GaEt3 adsorbed on hydroxylated bixbyite In2O3(111), with 3.4 bridging OH per nm², molecular adsorption, coverage 0.56 nm⁻² by r²SCAN+rVV10 (remark: at best metastable, as a reacted form is lower in r2SCAN+rVV10) -> adsorbate charge state from Bader charge analysis (net charge, electron gain negative) -0.07 e, vacuum level shift upon adsorption 0.35 eV
pair of neutral He and Pb atoms in vacuum, lowest-lying state found, measured from the free-atom dissociation limit by scalar-relativistic r²SCAN (remark: not checked against measurements; lacks spin-orbit coupling, which matters here) -> pair potential V(r) at r = 0.6 Å 169.3 eV, pair potential V(r) at r = 0.7 Å 104.4 eV, pair potential V(r) at r = 0.8 Å 66.48 eV, pair potential V(r) at r = 0.9 Å 42.98 eV, pair potential V(r) at r = 1 Å 27.99 eV, pair potential V(r) at r = 1.1 Å 18.35 eV
the gas-phase reaction Zn(C2H5)(dmap) → Zn(C2H5) + dmap, dmap: 1-dimethylamino-2-propoxide by a collision-limit estimate on r²SCAN-D4//PBE0-D3(BJ) with Lindemann falloff (remark: not checked against measurements) -> log10(k<sub>max</sub> / s⁻¹) at 300 °C in 100 Pa N<sub>2</sub>, with k<sub>max</sub> an upper bound on the rate constant -13.0
the aqueous cleavage of the Si-N bond of Si(OH)2-NH in the ring Si(OH)2NH(SiH2NH)3 (a cluster model of silicon nitride) by HF2⁻, 3 further explicit waters, etchant at 1 mol/L, associative path by ωB97M-V/SMD//B3LYP-D4 (remark: this method missed its lab check; ωB97M-V's Si-N barriers are far below those from measured etch rates) -> Gibbs free energy of activation ΔG‡ at 25 °C for the greatest climb from the reactants or any previously reached minimum 54.3 kJ mol⁻¹, log10 of the per-bond transition state theory rate in s⁻¹ at 25 °C in 1 M etchant 3.3, Eyring log(k<sub>2</sub>/M⁻¹ s⁻¹) per bond at 25 °C and infinite dilution 3.3
substitutional Cl at the O site in amorphous InGaZnO<sub>4</sub>, original O-site coordination: Ga, Zn and In at 1.82, 2.01 and 2.11 Å, respectively by r2SCAN (remark: a learned potential made the glass; not checked against measurements; one site in one model; the ion has left its site, so it's more like an interstitial near a neutral vacancy) -> E<sub>c</sub> − ε(-/+) -0.70 eV
β-Si<sub>3</sub>N<sub>4</sub> (0001) with surface densities of 6.0 nm⁻² for NH<sub>2</sub> and 6.0 nm⁻² for NH, surface N atom (bonded to H and Si, and to Si of the adsorbate; donating an H bond to N; level with the adsorbate-free surface's top heavy atom) beside the adsorbed product of the step N-H* + SiH2(NHtBu)2 → N-SiH2(NHtBu)* + tBuNH2, at a coverage of 0.67/nm² by PBEsol ΔSCF on r²SCAN+rVV10 geometries (remark: its lab check passed, but had no case like this; the product may have lower forms) -> N 1s BE (vs. E<sub>vac</sub> of the adsorbate-free surface, one-point calibration to experiment) 401.46 eV, N 1s chemical shift referenced to the substrate's own N 1s line 0.91 eV
amorphous 1:1:2 indium-gallium-zinc oxide, O atom (bonded to 4 Zn; 2.92 Å from the defect) at interstitial H (charge +1; as a hydroxyl; nearest metals Zn at 2.5 Å, Zn at 2.6 Å, In at 2.8 Å, Zn at 2.8 Å and Zn at 2.9 Å) by r2SCAN (remark: not checked against measurements; a learned potential made the glass; without the cell's charged background, about 0.2 eV higher per unit of positive charge; with the core hole its sign may differ) -> O 1s binding energy shift in the initial-state approximation, relative to the O mean in the pristine film 0.12 eV, ΔE<sub>B</sub>(O 1s, initial state) with respect to the same site in the defect-free cell 0.07 eV
baddeleyite (O<sub>2</sub>Zr), nitrogen atom occupying an oxygen lattice site (N<sub>O</sub>), charge 0, spin 1/2, on the O site with 3 Zr at a mean 2.09 Å, about C1 symmetry, nucleus: Zr with 6 O at 2.05 to 2.27 Å and 1 N at 2.12 Å, 2.12 Å from the atom with the most spin by r²SCAN on HSE06 geometries (remark: this charge is never the stable one) -> C<sub>Q</sub>(⁹¹Zr) 24.4 MHz, local spin population from Voronoi analysis -0.006 electrons
gaseous Rh(PH3)⁺, triplet, cation of: (phosphine)rhodium by r²SCAN-D4//ωB97X-D3(BJ) (remark: the singlet is spin-contaminated, so the true gap is probably about twice this) -> singlet energy relative to the triplet (without ZPE) 0.34 eV
fcc Ag Σ21(4-21)[11-2] symmetric tilt GB by RPBE (remark: not checked against measurements) -> separation energy 0.98 J/m²
removal of one fluorine atom from an isolated PbF<sub>2</sub> molecule to leave PbF by r²SCAN-D4//ωB97X-D3(BJ) (remark: not checked against measurements) -> energy required to break the bond at T = 0 K 4.49 eV
the reaction CH3CH(CH3)NC(CH3)NC(CH2)CH3* → CH3CH(CH2)NC(CH3)NC(CH2)CH3* + H* on Cu(111) by harmonic transition-state theory on rev-vdW-DF2 (remark: this method missed its lab check on barriers) -> lg(k<sub>fwd</sub>/s⁻¹) at 200 °C -0.1, lg(k<sub>fwd</sub>/s⁻¹) at 300 °C 2.1, lg(k<sub>fwd</sub>/s⁻¹) at 400 °C 3.6, common logarithm of the rate constant of the back reaction in s⁻¹ per site, at 300 °C and unit coverages 7.4
amorphous SiO2 with 4.1 OH per nm², reaction O-H* + Hf(MeCp)2Me2 → O-Hf(MeCp)2Me* + CH4 (Hf(MeCp)2Me2 = dimethylbis(methylcyclopentadienyl)hafnium) at a full inhibitor layer of acetic acid (bound by AcOH + OH* → C2H3O2* + H2O; 3.4 per nm²), less one molecule per cell,, 1.45 nm² cell, gas at 10 Pa by transition-state theory on r²SCAN+rVV10 (remark: not checked against measurements; an unconfirmed saddle; one patch of a glass that a learned potential made; the slab has a lower form; with estimated vibrations) -> Arrhenius parameter E<sub>a</sub> for the rate constant from the adsorbed state at 250 °C 0.65 eV, log10(A / s⁻¹) for the reaction from the adsorbed state at 250 °C 11.2, log k (base 10, k in s⁻¹) for the surface reaction from the adsorbed state at 250 °C 5.0, log10 of the reverse rate constant in s⁻¹ at 250 °C -11.8, log10 of the reaction probability per impingement at T = 250 °C -6.8
COH* dissociation to CO* + H* at the (110) surface of tungsten by r²SCAN+rVV10//rev-vdW-DF2 (remark: not checked against measurements) -> reaction energy with each species adsorbed separately -0.82 eV
intermediate in the aqueous cleavage of the Si-C bond of SiF3-CH3 (a cluster model of a low-k organosilicate) by water, 3 further explicit waters, in pure water, associative path; at this point: adduct by ωB97M-V/SMD//B3LYP-D4 -> Wiberg bond order between the central Si and the leaving C 0.80, IAO charge on the central Si atom 1.95 e, charge of the departing C atom in the intrinsic atomic orbital basis -0.95 e, Si-O WBO (newly formed bond) 0.37
vacant O site with 2 of the surrounding O atoms replaced by 2 N near the SiO<sub>2</sub>/InGaZnO<sub>4</sub> interface (both amorphous, model 2), 0.5 Å into the a-InGaZnO<sub>4</sub> from interface 2 by HSE06 (remark: one site in one model; this method missed its lab check) -> isotropic HFCC (14N) of the atom with the largest spin population, charge state +1 30.6 MHz
Cu3Pd (Pm-3m), superlattice extrinsic stacking fault on (111), with a shift of 1/3[-1-12] on each of two neighbouring planes by PBEsol on r²SCAN geometries (remark: the same calculation in r2SCAN missed its lab check) -> fault energy per unit area 20.7 mJ/m²
Si(100)-(2×1):F with one F on each dimer atom, etch step (*Ge)2(*GeF)SiF → the surface without it + SiF2(g) (SiF2 leaving, with its neighbour's F; Ge in place of three of the site's Si neighbours), cell area 1.18 nm² by RPBE//r²SCAN+rVV10 (remark: r2SCAN+rVV10 missed its lab check on desorption; for the first to leave a perfect terrace) -> overall reaction energy to the desorbed products 1.87 eV
second intermediate in Si–O bond cleavage of Si(OH)<sub>2</sub>F-OSiH<sub>3</sub> (SiO<sub>2</sub> cluster model) by NH<sub>3</sub> in water, 3 further explicit waters, etchant at 1 mol/L, associative path; at this point: adduct by ωB97M-V/SMD//B3LYP-D4 -> Wiberg bond order between the central Si and the leaving O 0.59, IAO charge on the central Si atom 1.85 e, charge of the departing O atom in the intrinsic atomic orbital basis -1.04 e, Si-N WBO (newly formed bond) 0.45
a-MoO<sub>3</sub> with 4.1 OH/nm² (Mo native oxide model), inhibitor layer of trimethoxy(propyl)silane (bound by Si(nPr)(OMe)3 → SiC5H13O2* + CH3O*), grafting density 0.7 molecules/nm², 1.46 nm² simulation cell by r²SCAN+rVV10 (remark: one patch of a glass that a learned potential made; the reference surface relaxed to a lower form) -> covered area fraction (van der Waals spheres) 0.41, maximum gap diameter, d<sub>max</sub> 7.7 angstrom, mean molecular height above the surface, measured to the topmost atom 2.7 angstrom
gaseous CaBr2, name: calcium dibromide by binary-encounter-Bethe (BEB) theory on Hartree-Fock orbitals with an ωB97M-V threshold (remark: not checked against measurements) -> rate coefficient for ionization by electron impact (Maxwell–Boltzmann distribution, k_BT_e = 2 eV) 6e-16 m³/s, rate coefficient for ionization by electron impact (Maxwell–Boltzmann distribution, k_BT_e = 3 eV) 4.5e-15 m³/s, rate coefficient for ionization by electron impact (Maxwell–Boltzmann distribution, k_BT_e = 5 eV) 2.6e-14 m³/s, rate coefficient for ionization by electron impact (Maxwell–Boltzmann distribution, k_BT_e = 10 eV) 1.1e-13 m³/s
NbNiAs2 (Pnma), r2SCAN structure, axes b < a < c by PBEsol + Boltzmann transport with a constant mean free path (remark: the same calculation in r2SCAN missed its lab check) -> effective carrier density derived from the magnitude of the averaged Hall coefficient at 295 K 2.34 ×10²² cm⁻³, 295 K Hall mobility per nm of MFP 1.11 cm2/V·s
the reaction AlH(CH3)Cl* → AlH(CH3)* + Cl* on Al/Co-terminated CoAl(110) by harmonic transition-state theory on optB88-vdW//rev-vdW-DF2 (remark: the same calculation in rev-vdW-DF2 missed its lab check on barriers) -> lg(k<sub>fwd</sub>/s⁻¹) at 200 °C 11.6, lg(k<sub>fwd</sub>/s⁻¹) at 300 °C 11.8, lg(k<sub>fwd</sub>/s⁻¹) at 400 °C 11.9, common logarithm of the rate constant of the back reaction in s⁻¹ per site, at 300 °C and unit coverages 9.6, log10 γ at 300 °C, γ = reaction probability per gas-surface collision 0.0
Ru-capped CsCl-type RuAl(110) (thin melt-quenched cap), overlayer of 32 atoms/nm², configurational average (n = 2), 101 Å² surface supercell by PBEsol + Boltzmann transport (remark: the same calculation in r2SCAN missed its lab check on pure metals; a learned potential made the layer; so thin a layer can crystallize, which makes the result depend on the cell) -> drift-momentum loss fraction 1 − p on electron scattering (specular = 0) 0.593, resistivity size-effect coefficient per surface, Δρ × t, thick-film limit, average over current directions 6.45 μΩ cm nm, (ρ<sub>film</sub> − ρ<sub>0</sub>)·t/2 for a thick film with two identical surfaces, j ∥ [001] 2.86 μΩ cm nm, (ρ<sub>film</sub> − ρ<sub>0</sub>)·t/2 for a thick film with two identical surfaces, j ∥ [1-10] 10.05 μΩ cm nm